DFT results

Compound	Case	Method	Remark	Static permittivity along a	Static permittivity along b	Static permittivity along c
(La, Sb) co-doped rutile TiO2 with 1 La and 1 Sb on Ti sites in 8 formula units	lowest-energy configuration found, relaxed to zero stress, space group C2, ideal rutile axes with a ≤ b, single domain at 0 K and constant strain	r²SCAN+rVV10 with its own Born charges and ε∞	this method missed its lab check; the rutile cell is partly reconstructed; functionals give different forms of the rutile cell; the cell is polar, so this may be a frozen ferroelectric's response; undoped rutile TiO2 comes out much too soft	27.8	27.8	46.4